Simulation summary

Sc4As2O (I4/mmm); DFT (r2SCAN); formation energy: -1.73 eV/atom